According to r2SCAN+rVV10, a substitutional Cu impurity at the Ni site (4-fold site) in monoclinic Ga2Ni4La2Ca (space group C2/m, monoclinic) (1 in every 12 substituted) (remark: doubtful: it includes the strain energy of another functional's geometry) has a substitution energy E_sub of 0.22 eV.
According to HSE, triclinic V9Te2Se6 (space group P1, triclinic) has an electronic DOS in a window of about ±0.4 eV centered on the Fermi energy of 0.419 states/eV per atom.
According to PET-OMAD-S (machine-learned potential), In substituting for Cd (site 1 of 5) in Cd5ZnSe6 (space group P1) (1 in 10) has a substitution energy E_sub of 0.48 eV.
At the DFT-LDA level, a substitutional Cd impurity at the Na site (7-fold site) in orthorhombic PdNa2S2 (space group Cmc21, orthorhombic) (1 in every 12 substituted) (remark: doubtful: it includes the strain energy of another functional's geometry) shows a substitution energy E_sub of 1.64 eV.